First-principles data

LDA predicts that a (110) film of RuNiSi2 (about 8 Å thick, with V for the outermost Ru) has a density of states within about 0.2 eV of the Fermi energy of 0.594 states/eV per atom, a DOS spin polarization near E_F of 8.75 % and a highest spin moment of any atom of 1.115 Bohr magnetons.